Computed values

- amorphous InGaZnO4 of low density (5.53 g/cm³), Zn atom (bonded to 4 O; 3.24 Å from the defect) at interstitial H (charge -1; as a hydroxyl; nearest metals Ga at 2.2 Å, Zn at 2.4 Å, In at 2.7 Å, Ga at 2.8 Å and Zn at 2.9 Å): r²SCAN (remark: not checked against measurements; a learned potential made the glass; metals trap two of the electrons, and in HSE06 such forms are almost never as stable as charge +1; includes a lasting rearrangement of the glass; without the cell's charged background, about 0.2 eV higher per unit of positive charge; with the core hole its sign may differ) initial-state ΔBE(Zn 1s) vs. the Zn mean in the defect-free film 0.41 eV, initial-state contribution to the Zn 1s binding energy shift, referenced to the same atom with no defect present 0.39 eV